First-principles data

## Fe_6 cluster adsorbed on Mo(110), lowest heaped or upright form
r2SCAN+rVV10 results
shortest Fe-Fe distance within the cluster: 2.29 Å
shortest distance to a surface Mo atom: 2.41 Å
net Bader charge on the cluster: -0.16 e
net Hirshfeld spin moment on the cluster: 17.9 μB
adhesion energy against the free cluster frozen in this shape (positive if bound): 14.17 eV

## a 3-atom Fe cluster on bare β-Si3N4(0001), lowest flat-lying form
r2SCAN+rVV10 results
remark: the surface is metastable, as it has a lower form
shortest Fe-Fe distance within the cluster: 2.39 Å
shortest distance to a surface N atom: 1.87 Å
net Bader charge on the cluster: 1.64 e
net Hirshfeld spin moment on the cluster: 10.8 μB
adhesion energy against the free cluster frozen in this shape (positive if bound): 10.08 eV